We ran LDA on r²SCAN+rVV10 geometries on a short-circuited TiN(111)/Al0.67Sc0.33N(0001)/TiN(111) capacitor with a wurtzite film and Ti-terminated electrodes (8 cation planes thick, ordered alloy with zigzag chains of the rarer cation, rock-salt TiN strained to fit the film, single domain, with 1/3 N added for each outermost cation at its top interface, polarized toward the top interface) (remark: not checked against measurements; the electrode is strained by up to 5.6%; includes any change in the interface's reconstruction) and found that its energy change from the stoichiometric interface (relative to N2 at 0 K, uncorrected) is -2.44 eV per N added.
We ran PBEsol with a finer k-mesh on r²SCAN+rVV10 geometries on a shorted capacitor of polar (Pca21) Hf0.5Zr0.5O2 (001) between W(110) electrodes (8 cation planes thick, ordered alloy, bcc W strained to fit the film, abrupt single-domain model, polarization counted from cubic fluorite, with 1/2 N added for each outermost cation at its top interface, polarized away from the top interface) (remark: not checked against measurements; includes any change in the interface's reconstruction) and found that its energy change from the stoichiometric interface (relative to N2 at 0 K, uncorrected) is -2.14 eV per N added.
When a wurtzite Al0.67Sc0.33N(0001) film sandwiched between two Al(111) electrodes under short-circuit boundary conditions (8 cation planes thick, ordered alloy with zigzag chains of the rarer cation, fcc Al strained to fit the film, abrupt single-domain model, with 1/3 N added for each outermost cation at its top interface, polarized away from the top interface) is calculated with r²SCAN+rVV10 (remark: not checked against measurements; an electrode reconstructed; an electrode reconstructed in the reference capacitor; includes any change in the interface's reconstruction), the energy change from the stoichiometric interface (relative to N2 at 0 K, uncorrected) is -2.79 eV per N added.
We ran r²SCAN+rVV10 on a shorted metal-ferroelectric-metal structure of Pca2_1 Hf0.5Zr0.5O2(111) with Ru(0001) as top and bottom electrodes (hcp ruthenium strained onto a cation-ordered film of 6 cation planes, sharp-interface monodomain model, P relative to the cubic CaF₂-type structure, 1/2 nitrogen atom inserted per terminal cation at the upper interface, polarized from top to bottom) (remark: not checked against measurements; includes any change in the interface's reconstruction) and found that its energy change from the stoichiometric interface (relative to N2 at 0 K, uncorrected) is -0.49 eV per N added.
When a shorted metal-ferroelectric-metal structure of Pca2_1 Hf0.5Zr0.5O2(001) with Mo(110) as top and bottom electrodes (single-domain ordered alloy film of 8 cation planes, atomically sharp contacts to bcc molybdenum strained to match it, P with respect to cubic fluorite, 1/2 additional nitrogen per outermost cation at the upper contact, polarized toward the lower contact) is calculated with r²SCAN+rVV10 (remark: not checked against measurements; includes any change in the interface's reconstruction), the energy change from the stoichiometric interface (relative to N2 at 0 K, uncorrected) is -2.01 eV per N added.
We ran PBEsol with a finer k-mesh on r²SCAN+rVV10 geometries on a wurtzite Al0.67Sc0.33N(0001) film sandwiched between two Pt(111) electrodes under short-circuit boundary conditions (8 cation planes thick, ordered alloy with zigzag chains of the rarer cation, fcc Pt strained to fit the film, abrupt single-domain model, with 1/3 N added for each outermost cation at its top interface, polarized away from the top interface) (remark: not checked against measurements; includes any change in the interface's reconstruction) and found that its energy change from the stoichiometric interface (relative to N2 at 0 K, uncorrected) is 0.63 eV per N added.
When a wurtzite Al0.67Sc0.33N(0001) film sandwiched between two Mo(110) electrodes under short-circuit boundary conditions (8 cation planes thick, ordered alloy with zigzag chains of the rarer cation, bcc Mo strained to fit the film, abrupt single-domain model, with 2/3 N added for each outermost cation at its top interface, polarized away from the top interface) is calculated with r²SCAN+rVV10 (remark: not checked against measurements; an electrode reconstructed; includes any change in the interface's reconstruction), the energy change from the stoichiometric interface (relative to N2 at 0 K, uncorrected) is -0.72 eV per N added.
We ran spin-polarized r²SCAN+rVV10 on geometries relaxed without spin on an orthorhombic (Pca2_1) Hf0.5Zr0.5O2(001) ferroelectric capacitor with Ti-terminated TiN(111) electrodes at zero bias (film: 8 cation layers of ordered alloy, electrodes: rock-salt TiN strained to film, model: abrupt and single-domain, P reference: cubic fluorite, top interface: 1/2 N added per outermost cation, P direction: away from top) (remark: not checked against measurements; the film became distorted at an interface; the reference film became distorted at an interface; includes any change in the interface's reconstruction) and found that its energy change from the stoichiometric interface (relative to N2 at 0 K, uncorrected) is -3.84 eV per N added.